Simulation summary

Crystal	Space group	Theory	Frohlich constant for electrons	Polaron binding energy for electrons [meV]	Polaron effective mass m*p (electron) [m_e]	Fröhlich coupling constant α for holes	Binding energy E_pol of a hole polaron [meV]	Hole polaron effective mass [m_e]
BaLa2PtO5	P4/mbm	DFT (r2SCAN)	2.48	113	1.2	4.59	218	8.9
Ba3Te2Se	P-3m1	r2SCAN+rVV10 and r2SCAN	1.84	35	0.57	2.20	43	1.0